r²SCAN predicts that an O atom (bonded to 1 In and 3 Zn; 3.35 Å from the defect) at interstitial H (charge -1; as a hydroxyl; nearest metals Zn at 2.2 Å, Zn at 2.7 Å, In at 2.7 Å, Zn at 2.7 Å and Zn at 2.8 Å) in amorphous InGaZnO_x (In/Ga/Zn molar ratio 1/1/4) (remark: not checked against measurements; a learned potential made the glass; it may ionize in a larger cell; metals trap two of the electrons, and in HSE06 such forms are almost never as stable as charge +1; without the cell's charged background, about 0.2 eV higher per unit of positive charge; with the core hole its sign may differ) has an O 1s binding energy shift without final-state effects, relative to the O average in the defect-free film of -0.06 eV and an initial-state O 1s core-level shift (CLS) from the same atom's binding energy in the pristine structure of 0.06 eV.

r²SCAN gives a Zn atom (bonded to 4 O; 3.88 Å from the defect) at interstitial H (charge +1; as a hydroxyl; nearest metals Zn at 2.4 Å, In at 2.6 Å, In at 2.7 Å, Zn at 2.9 Å and Zn at 3.0 Å) in a-InGaZnO4 obtained at a quenching rate of 3 K ps⁻¹ (remark: such values missed their lab check; a learned potential made the glass) a ⁶⁷Zn quadrupolar coupling constant C_Q of 34.7 MHz and an EFG tensor asymmetry of 0.49.

PBEsol + SOC + Landauer transport predicts that the CsCl-type RuAl(110) / C11b WSi2(110) junction (listed from the bottom up, matched at 11:8 surface cells, strained by up to 2.1%, each crystal's close-packed rows turned from the last one's by 13°) (remark: the same calculation in r2SCAN missed its lab check on sharp joins of pure metals; an idealized interface; sensitive to the cell, as the crystal has few channels) has a RA product of 9.87 fΩ m², an average reflected fraction of electrons incident from the lower RuAl crystal of 94.6 %, a R̄ for electrons incident from the upper WSi2 of 44.7 % and a Landauer conductance per unit area of 0.07057 ×10¹⁵ S/m².

PBE0-D3(BJ)//ωB97X-D3(BJ) gives the gas-phase dissociative electron attachment e⁻ + MoO2HCl → MoO2Cl + H⁻ (remark: not checked against measurements) a thermochemical threshold at 0 K of 2.28 eV.

ωB97M-V/SMD//B3LYP-D4 with no outer waters and a literature proton hydration energy predicts that the reaction [GaF(H2O)5]²⁺ ⇌ [GaF(OH)(H2O)4]⁺ + H⁺ in aqueous solution (remark: this method missed its lab check; the method's mean absolute error on like measurements is 4.1 log units) has a pKa (25 °C) of -2.9 and a standard reaction free energy ΔG° at 25 °C of -16.3 kJ mol⁻¹.

harmonic transition-state theory on optB88-vdW//rev-vdW-DF2 gives the reaction Ru(CH3C(CH2)C(CH2)CH2)(CO)3* → Ru(CO)3* + CH3C(CH2)C(CH2)CH2* on Al-terminated RuAl(100) (remark: the same calculation in rev-vdW-DF2 missed its lab check on barriers) a log10 of the forward rate coefficient in s⁻¹ at 200 °C of 12.6, a log10 of the forward rate coefficient in s⁻¹ at 300 °C of 12.7, a log10 of the forward rate coefficient in s⁻¹ at 400 °C of 12.7 and a log10 of the reverse rate coefficient in s⁻¹ per surface site at 300 °C, for unit coverages of the reacting species of -0.2.

r2SCAN+rVV10 gives the coincidence interface of Cu(111) with two sheets of 2H-MoS2 (matched at 19:12 surface cells, rotated by 6.6°, MoS2 strained by -0.2% and -0.2%) (remark: an idealized interface) a shortest Cu–Mo interatomic distance across the interface of 3.98 Å and a shortest Cu–S interatomic distance across the interface of 2.30 Å.

r2SCAN+rVV10//rev-vdW-DF2 gives MoCl2(ads) → MoCl(ads) + Cl(ads) on Si-terminated Mo3Si(110) (remark: the same calculation in rev-vdW-DF2 missed its lab check) a forward activation barrier from the adsorbed reactant of 0.43 eV.